Calculated properties

Calculations on MgZrN2 [I41/amd] with revM11 yield a calculated minimum direct band gap of 6.639 eV. Calculations on CoSn4 [Ccce] with MACE-MPA-0 (machine-learned potential) yield an enthalpy of formation of -0.05 eV/atom. With DFT-PBEsol, we obtain for Ba2SSe [R-3m] (remark: without LO-TO splitting) a maximum zone-center phonon frequency (no LO-TO splitting) of 187 cm-1. Calculations on Zr2TiS3H3Cl3 [Cm] with r2SCAN+D3(BJ) yield a lowest optical-branch frequency at the BZ center (negative for an imaginary mode) of 139.6 cm-1. Calculations on HgZn3S2Se2 [Pm] with DFT-r2SCAN yield a lowest optical-branch frequency at the BZ center (negative for an imaginary mode) of 29.91 cm-1. Calculations on Ru2CuAl3 [Cmmm] with rSCAN yield a density of electronic states g(E) within roughly 0.2 eV on either side of the Fermi level of 0.304 states/eV per atom. Calculations on MgZn5Te6 [P3m1] with DFT-PBEsol yield an average electron effective mass of 0.10 m0. With PET-OMAD-S (machine-learned potential), we obtain for BaMg2PtSi [I4mm] a single-crystal elastic constant C44 of 24.40 GPa, a Voigt-Reuss-Hill Poisson ratio ν_VRH of 0.305, a longitudinal sound velocity v_l (polycrystalline) of 3.898 km s⁻¹, a transverse elastic wave velocity in the polycrystal of 2.067 km s⁻¹ and a θ_D from elastic constants of 242.1 K.